Calculated properties

At the r2SCAN level, Bi substituting for Nb in tetragonal YNbO4 (I41/a) (1 in 8) shows a lattice parameter a of 5.214 Å, a length of lattice vector c of 11.00 Å, a ⟨d_NN⟩ (dopant site, 4-fold coordination) of 2.006 Å and a volume change per atom of 0.785 %.
According to r2SCAN, the Rb₂AgCoCl₆(101̄0) surface (P3̄m1, no. 164) (17.8 Å thin film) has an electron affinity χ of 4.05 eV.
According to LDA, a neutral Zn vacancy (VZn) (site 3 of 4) in Ca₃LaZn₈ (P3, no. 143) (36-atom supercell, referenced to the pure elements) (remark: doubtful: it includes the strain energy of another functional's geometry) has a formation enthalpy of 1.07 eV.
According to HSE06, the BaSn₂Te₃(010) surface (P1̄, no. 2) (7.0 Å thin film) has an IP of 5.30 eV.
According to PBEsol, the W₄AlSe₈(001) surface (F4̄3m, no. 216) (5.1 Å thin film) has an E_vac − E_F of 4.41 eV.
At the HISS level, a Hf dopant on a Ti site (HfTi) in TiW₇ (P4/mmm, no. 123) (1 in every 4 substituted) shows a density of states N(E) averaged over approximately E_F ± 0.4 eV of 0.332 states/eV per atom.
At the vdW-DF2 level, Hf substituting for Ti (site 1 of 2) in TiCo3 (C2/m) (1 in 9) (remark: doubtful: it includes the strain energy of another functional's geometry) shows a substitution energy E_sub of 0.41 eV.
At the r2SCAN level, Cd2Al3InO8 (R-3m) shows an orientationally averaged effective hole mass (harmonic average) of 1.763 mₑ, a Hill-averaged shear modulus G_H of 69.25 GPa, a Hill-averaged Young's modulus of 183.7 GPa, an alloy formation enthalpy from the Fd3̄m parent compounds CdIn₂O₄ and CdAl₂O₄ of 19.00 meV per atom, a ν_H of 0.326 and a polycrystalline P-wave velocity of 6.804 km/s.
At the PBE0 level, Hg₃STe₂ (Cm, no. 8) shows a calculated largest eigenvalue gap in the neighborhood of the Fermi level of 0.733 eV and a calculated energy of the lowest unoccupied state relative to the highest occupied state of 0.733 eV.
At the HISS level, a (001) film of Mg6Pt5Ag (about 14 Å thick ({101} on the underlying tetragonal axes), with In for the outermost Mg) shows an E_vac − E_F of 4.56 eV.
At the r2SCAN level, a neutral P vacancy (VP) in ordered GaP₀.₂₅As₀.₂₅Sb₀.₅ (R3m, no. 160) (32-atom supercell, referenced to the pure elements) (remark: doubtful: a label or description may not fit the structure that was computed) shows a formation enthalpy of 2.69 eV.
According to HSE03, the (010) surface of SrAu2SnS4 (I222) (19.0 Å film) has an electron affinity χ of 3.99 eV.